- P on Si's site with added H near the interface of SiO2 on Si(001), 2.7 Å into the Si from interface 1: HISS (remark: one site in one model; a metastable level in HSE06; includes a wider rearrangement of the stack; its depth differs with its charge; the same calculation in HSE06 missed its lab check) transition level above valence band of Si (+2/+1) 0.44 eV